{"compound": "α-cristobalite SiO2(101) slab bearing 4.9 single silanols (≡Si-OH) per square nanometer of surface", "system": "band of the Hf-O stretch of OH bonded to Hf (mixed with the bend of OH bonded to Hf; the 2nd highest in wavenumber of 3 such; one mode per cell) at the reacting site after the step O-HfCl(OH)2* + H2O → O-Hf(OH)3* + HCl (earlier: HfCl4 binds at O-H and loses Cl as HCl, then H2O replaces the grafted group's Cl with OH, releasing HCl (twice)), cell area 1.6 nm²", "method": "r2SCAN+rVV10", "remark": "such values missed their lab check in r2SCAN+rVV10; the product may have lower forms", "ω_harm [cm^-1]": 617}